Calculated properties

HISS predicts that AsMg2P3Sn2 (#5) has a polycrystalline transverse sound velocity of 2.893 km s⁻¹ and an elastic-constant Debye temperature TD of 327.7 K.